Simulation summary

Formula & Symmetry & System & Functional & Drude plasma energy ħω_p [eV] \\
\hline
ScRh$_{5}$P & P4/mmm & - & r²SCAN, from the optical spectrum & 4.59 \\
SrHgTl2 & P4/mmm & - & r²SCAN, from the optical spectrum & 6.96 \\
MgAuGa & F$\bar{4}$3m & - & r²SCAN, from the optical spectrum & 7.72 \\
SrPd$_{2}$Be$_{2}$ & I4/mmm & wavelength: 633, thickness: 10 & PBEsol, from the optical spectrum & 4.01 \\
ScHfTi$_{2}$N$_{4}$ & R3m & - & r²SCAN, from the optical spectrum & 3.65 \\
Li$_{2}$CaHg & Fm$\bar{3}$m & - & r²SCAN+rVV10, from the optical spectrum & 4.82 \\
CaPd$_{2}$As$_{2}$ & I4/mmm & - & r²SCAN, from the optical spectrum & 4.95 \\
YOs2SiC & Cmcm & - & r²SCAN, from the optical spectrum & 3.54 \\
KCu$_{4}$As & Cmcm & - & r²SCAN+rVV10, from the optical spectrum & 3.81 \\
LuHf$_{2}$Ru$_{3}$Si$_{3}$ & Amm2 & wavelength: 633, thickness: 10 & r²SCAN+rVV10, from the optical spectrum & 3.84 \\
NaRaNiGe & Cmcm & - & r²SCAN, from the optical spectrum & 2.71 \\
Mg$_{2}$Hg & I4$_{1}$/amd & - & r²SCAN, from the optical spectrum & 7.18 \\
Sr$_{3}$GeN & Pm$\bar{3}$m & - & r²SCAN, from the optical spectrum & 2.33 \\
CaMg$_{5}$Pd$_{2}$ & Amm2 & wavelength: 532, thickness: 10 & PBEsol, from the optical spectrum & 5.50 \\
AuGe$_{2}$SbTe$_{4}$ & Cmmm & - & r²SCAN+rVV10, from the optical spectrum & 3.82 \\
Th2B & R-3m & - & r²SCAN, from the optical spectrum & 4.53 \\